First-principles data

compound  symmetry  case  theory  near-Fermi-level density of states (DOS, window half-width ≈ 0.4 eV) [states/eV per atom]
Y6Te3Se2  C2/m  P substituting for Se, 1 in 6  HISS  0.449
YPd₅Si  P4/mmm  neutral Si on the Pd site (SiPd) (11-fold site), 28-atom simulation cell  HSE06  0.236
TiPtNiZn  I-4m2  Hf substituting for Ti, 1 in 8  HSE06  0.240
CsCl-type IrAl  -  Ir-site Rh (RhIr), 1 out of 16  r²SCAN+SOC  0.309
Ti₈CN₄  P-4m2  -  MS-B86bl  0.516
Nb₃CrAl₂C₂  P3m1  Al-site In (InAl) (15-fold site), 1 out of 8  rMS-RPBEl  0.473
Hf₇C₃  R-3m  neutral Hf vacancy (VHf) (site 1 of 4), 30-atom simulation cell  r²SCAN  0.614
BaAu₁₁Zn  C2/m  Au-site In (InAu) (next to 8 Au and 2 Zn), doped with 9.09% indium  r²SCAN  0.240
SrCa2Au  P4mm  -  rMS-RPBEl  0.830
YAu₈Al₂  C2/m  -  SG4  0.296
Zr2NiAu3Al2  P3m1  neutral C interstitial, 32-atom cell  r²SCAN  0.387
Ta₃Si₅C₈  P3m1  C-site N (NC) (site 3 of 8), doped with 12.5% nitrogen  N12-SX  0.220